Calculations on Si-doped monoclinic ZrO2 (P21/c) with 3.12% of cation sites doped and uncompensated O vacancies on 1.56% of O sites (zero external stress, random alloy modelled by one Zr31SiO63 SQS) with r²SCAN+rVV10 (remark: not checked against measurements) yield a Hill bulk modulus of 178 GPa and a Hill shear modulus of 78 GPa.